Calculated properties

Y6SbP2Se3 [P-1, No. 2], C-on-P substitution (C_P), on 1 of 6 sublattice sites / r2SCAN / substitutional energy: 2.62 eV
Ti5Au2Al [I4/mmm], (100) surface, 4.0 Å film / HSE06 / computed E_gap: 0.00 eV
SnSi5C6 [Pmm2, No. 25] / r2SCAN / lattice parameter a: 3.153 Å / unit-cell edge length b: 9.506 Å / lattice constant c: 4.464 Å
Rh2ZrSc (110) surface [Fm-3m, No. 225], d_slab = 4.6 Å / r2SCAN (remark: doubtful) / WF: 3.78 eV